Simulation summary

* Ti6BC3 in Amm2: LDA formation energy -0.63 eV per atom
* Cs2PbF6 (cesium lead fluoride) in Fm-3m, No. 225, on the lattice of Cs2GeF6: PBE Poisson's ratio (Hill average) 0.370, longitudinal speed of sound in a polycrystal 2.280 km/s, transverse speed of sound in a polycrystal 1.036 km/s, elastic Debye temperature 125.2 K